[r²SCAN] asymmetric Σ75 CSL boundary (3 -4 0)/(2 -11 10) (52.2°) with Cl solute atoms in BCC W, minimum-energy arrangement found, solute density 2.66 atoms nm⁻² (remark: not checked against measurements; the solute changed the boundary's structure): per-solute average segregation energy vs. the ground-state site in bulk W, negative if bound = -3.95 eV